DFT results

B2 CoGa, (110) surface plane | r2SCAN | work function 4.85 eV
Y2RuGe (Fm-3m), (110) surface | r2SCAN | work function 3.20 eV
YZrTe (P4/nmm), (001) surface plane | PBE | work function 2.88 eV
HfHg (P4/mmm), (101) surface plane | r2SCAN+rVV10 | work function 4.43 eV
LiSnS2 (P-3m1), (11-22) surface | r2SCAN+rVV10 | work function 4.43 eV
CaTh2Cu3Si3 (P-6m2), (0001) surface, another cut | r2SCAN | work function 2.02 eV
YRuB2 (Pnma), (101) surface plane | PBE | work function 2.52 eV
L21 Ni2ZrSn, (110) surface plane, without spin polarization | PBE | work function 4.03 eV